Zn2TeSe (P-4m2) / PBEsol+D3(BJ) / energy of mixing from ZnSe and ZnTe in the F-43m structure: 19.87 meV/atom